Calculated properties

Q: What does r2SCAN+U give for triclinic Zn$_2$FeV$_3$O$_{11}$ (P-1, triclinic)?
A: The formation enthalpy is -2.1 eV/atom.

Q: What does r2SCAN give for Cu6PbSn (Pmm2)?
A: The formation enthalpy is 0.1 eV/atom.

Q: What does r2SCAN+U give for orthorhombic Ni$_2$VO$_2$(BO$_3$) (P2$_1$2$_1$2, orthorhombic)?
A: The formation enthalpy is -2.0 eV/atom.

Task: estimate the r2SCAN result for W3Mo4 (I4/mmm).
Answer: formation enthalpy 0.0 eV/atom